Calculations on tetragonal Y2ScZn in P4mm with r2SCAN+SOC yield a density of electronic states g(E) within roughly 0.2 eV on either side of the Fermi level of 1.113 states/eV per atom and a mean magnitude of the group velocity on the Fermi surface of 2.140 10⁵ m/s.

With HSE, we obtain for a substitutional Pb impurity at the Sn site (Pb_Sn) in cubic Rh7Sn in Fm-3m (sublattice concentration 1/4) a density of electronic states g(E) within roughly 0.4 eV on either side of the Fermi level of 0.739 states/eV per atom.